DFT results

1. Sr2HfRuO6 in C2/m, monoclinic, (001) biaxial strain, ε = +2%: PBE net magnetic moment 0.20 μB/atom